Calculated properties

[r²SCAN+rVV10] clean Ir(111), surface Ir atom (bonded to H and 9 Ir, and to B of the adsorbate; 0.1 Å above the adsorbate-free surface's top heavy atom; one of 3 alike) beside intact adsorbed BH3, coverage 0.98 per nm² (remark: at best metastable, as a reacted form is lower): d_Ir-H = 1.80 Å, smallest bonded Ir–Ir distance = 2.68 Å, longest Ir-Ir bond distance = 2.81 Å, iridium–boron bond distance to the adsorbate = 2.12 Å